DFT results

Task: estimate the hybrid DFT (HSE06) result for the potassium interstitial (K_i) in wurtzite beryllium oxide (in the lowest-lying minimum on its diffusion path) (remark: not checked against measurements).
Answer: lowest principal value of the elastic dipole (positive if it expands the crystal) (charge +1, Fermi level at the valence band top) 31.8 eV, middle principal value of the elastic dipole (positive if it expands the crystal) (charge +1, Fermi level at the valence band top) 35.2 eV and highest principal value of the elastic dipole (positive if it expands the crystal) (charge +1, Fermi level at the valence band top) 42.2 eV

Task: estimate the transition-state theory with Eckart tunneling on ωB97M-V//ωB97X-D3(BJ) result for the gas-phase silylation Sc(Me-amd)Cp2 + SiH4 → Sc(Me-amd)(SiH3)Cp + CpH (Me-amd: N,N'-dimethylacetamidinate) (remark: not checked against measurements).
Answer: log10 of the rate constant in cm³ molecule⁻¹ s⁻¹ (100 °C, high-pressure limit) -41.0, log10 of the rate constant in cm³ molecule⁻¹ s⁻¹ (200 °C, high-pressure limit) -35.3, log10 of the rate constant in cm³ molecule⁻¹ s⁻¹ (300 °C, high-pressure limit) -31.5 and log10 of the rate constant in cm³ molecule⁻¹ s⁻¹ (400 °C, high-pressure limit) -28.8

Q: What does DFT (r2SCAN) give for polar orthorhombic (Pca21) ZrO2 with Nd on 6.25% of the cation sites and compensating vacancies on 1.56% of the O sites (ε = +2% (biaxial), (001) film, Zr30Nd2O63 SQS supercell, uniform P reversal, oxygen moving across the cation planes via a Pbcm structure) (remark: not checked against measurements)?
A: The switching barrier is 152.8 meV per formula unit, the energy of the reversed state relative to the start, with the dopants left in place is 5.5 meV per formula unit and the spontaneous polarization (half the charge switched along c) is 71.8 μC/cm².

Task: estimate the PBE0-D3(BJ)//ωB97X-D3(BJ) result for the gas-phase protolysis Pt(acac)2 + HN(CH3)2 → Pt(N(CH3)2)(acac) + Hacac (Hacac: acetylacetone (enol), acac: acetylacetonate) (remark: the same calculation in ωB97M-V missed its lab check on activation energies; the saddle lies below the separated products).
Answer: activation enthalpy at 298 K (from separated reactants, singlet path) 88.9 kJ/mol

Task: estimate the r²SCAN on HSE06 geometries result for Ca on Al's site next to La on Al's site in alpha-Al2O3 (space group R-3c) (charge 0, spin 1/2, about C1 symmetry, nucleus: O with 4 Al at 1.85 to 1.99 Å, 2.58 Å from the atom with the most spin).
Answer: quadrupole coupling eQVzz/h of ¹⁷O 2.24 MHz and net spin on the atom (in its Voronoi cell) 0.026 electrons

Task: estimate the DFT (r2SCAN) result for Mo on Al's site in PtAl2 (space group Fm-3m) (remark: not checked against measurements).
Answer: solution energy (against bulk Mo and bulk Al) 2.41 eV

Q: What does collision-limit rate theory on ωB97M-V//ωB97X-D3(BJ) give for the gas-phase conversion of WH3(O)F to WH4(O) via protonolysis by H2 with release of HF (remark: this method missed its lab check on rates; no saddle was found, and the real rate may be far lower)?
A: The log10 of an upper bound on the reaction probability per collision (100 °C, high-pressure limit) is -25.1, the log10 of an upper bound on the reaction probability per collision (200 °C, high-pressure limit) is -19.6, the log10 of an upper bound on the reaction probability per collision (300 °C, high-pressure limit) is -16.1 and the log10 of an upper bound on the reaction probability per collision (400 °C, high-pressure limit) is -13.6.

Q: What does r²SCAN+rVV10 on r²SCAN geometries give for Ag_i in amorphous Zn2SiO4 (+1 charge state, Fermi level at the middle of the gap, averaged over supercells using the most stable site in each) (remark: not checked against measurements; a learned potential made the glass; the glass settled further in some cells)?
A: The solution energy (against bulk Ag) is 0.20 eV and the solution energy (against a free Ag atom) is -2.97 eV.

Q: What does r²SCAN+rVV10 give for layered hexagonal (held flat) GaN with Zn on 8.33% of the cation sites and Ti on 8.33% of the cation sites (clamped to the wurtzite phase's (0001) plane at -2% biaxial strain, one quasi-random Ga40Zn4Ti4N48 cell)?
A: The effective coordination number of N is 3.1 and the mean bond length of N is 1.828 Å.

Task: estimate the rev-vdW-DF2 result for the band of the C-C stretch of CH bonded to two C and Co (mixed with the bend of CH bonded to two C and Co; the higher in wavenumber of 2 such; 2 modes per cell) at the reacting site after the step CoCp(CO)2 → Co(C5H5)(CO)* + CO* on clean Rh(111) (slab model with a cell area of 1.0 nm²) (remark: such values missed their lab check in r2SCAN+rVV10; the product may have lower forms).
Answer: harmonic wavenumber (intensity-weighted mean) 1336 cm-1

Q: What does rev-vdW-DF2 give for the band of the O-H stretch of weakly hydrogen-bonded OH bonded to Si (the lower in wavenumber of 2 such; one mode per cell) at the reacting site before the step O-H* + Ir(EtCp)(cod) → O-Ir(cod)* + EtCpH (cod = 1,5-cyclooctadiene) on α-cristobalite SiO2(101) with 4.9 single silanols per nm² (1.6 nm² cell) (remark: such values missed their lab check in r2SCAN+rVV10)?
A: The harmonic wavenumber is 3540 cm-1.

Task: estimate the HSE06 on r²SCAN geometries result for an O atom (bonded to 4 Zn; 2.66 Å from the defect) at an O vacancy with one H 2.5 Å away (charge -1; as H on metal; the missing O was bonded to 1 In and 3 Zn; the metals nearest to the vacant site are Zn at 1.5 Å, Zn at 1.7 Å, In at 2.1 Å, Zn at 2.1 Å and Zn at 3.1 Å) in amorphous ternary oxide containing indium and zinc in a mole ratio of 1 to 3 (remark: such values missed their lab check; a learned potential made the glass; it may ionize in a larger cell; metals trap two of the electrons, and in HSE06 such forms are almost never as stable as charge +1).
Answer: quadrupole coupling C_Q of ¹⁷O -1.24 MHz

Q: What does DFT (r2SCAN) give for V_O near the Si4O5N2/Si(001) interface (0.3 Å into the amorphous Si4O5N2 from interface 1, total charge 0, reaction: Si-Si + H2S → Si-SH + H-Si) (remark: one path at one site in one model; only H's modes are counted; not checked against measurements)?
A: The zero-point correction to the forward barrier (with hydrogen) is -0.110 eV, the zero-point correction to the forward barrier (with deuterium) is -0.078 eV, the zero-point correction to the reverse barrier (with hydrogen) is -0.083 eV, the zero-point correction to the reverse barrier (with deuterium) is -0.058 eV, the zero-point correction to the reaction energy (with hydrogen) is -0.027 eV and the zero-point correction to the reaction energy (with deuterium) is -0.019 eV.

Q: What does PBEsol on r²SCAN geometries give for vacancy-mediated migration of sodium in IrSi (iridium monosilicide) (space group Pnma, #62) (substitutional on the Si site, paired with a Si vacancy, b < a < c setting, chemical potentials limited by the elemental phases or spontaneous vacancy formation, competing compounds neglected) (remark: the same calculation in r2SCAN missed its lab check; may not be converged with the cell's size; an upper bound; diffusion in real samples may be far faster)?
A: The activation energy of diffusion with equilibrium vacancies (Ir-rich) is 3.07 eV and the activation energy of diffusion with equilibrium vacancies (Si-rich) is 4.52 eV.

Q: What does RPBE//rev-vdW-DF2 give for the reaction SiCl2F2* → SiClF2* + Cl* on Ni/Si-terminated NiSi(010) (axes b < a < c) (remark: the reactant is unbound in this method, so this means little)?
A: The activation barrier from the adsorbed reactant is 0.70 eV.

Q: What does DFT (r2SCAN) give for C on Si's site with added H near the interface of nitrided SiO2 on the polar faces of 4H-SiC (3.2 Å into the 4H-SiC from interface 1, the Si face, (0001), of 4H-SiC against nitrided SiO2) (remark: one site in one model; shallow levels aren't counted; the passivant doesn't stay bonded at the defect)?
A: The stable charge with the Fermi level at the VBM of 4H-SiC is 1 e and the stable charge with the Fermi level at the CBM of 4H-SiC is -1 e.